- one nickel atom replacing titanium at a lattice site 1.3 Å below the terminating aluminum layer of the gamma-phase TiAl (110) surface, indexed on the four-atom unit cell: BEEF-vdW on rescaled rev-vdW-DF2 geometries (remark: the same calculation in rev-vdW-DF2 missed its lab check on pure metals) substitution energy (Ni taken from ferromagnetic solid Ni, Ti returned to solid Ti) 0.12 eV, segregation energy (from the like site 4.2 Å deep, negative if this site is favored) -0.09 eV
- amorphous HfO2 bearing 6.7 OH per nm², with adsorbed InCl3, coverage 0.84 × 10¹⁴ cm⁻², molecular state: r2SCAN+rVV10 (remark: one small patch, and a learned potential made the glass) net Bader charge on the adsorbate -0.12 e, vacuum level shift on adsorption 0.92 eV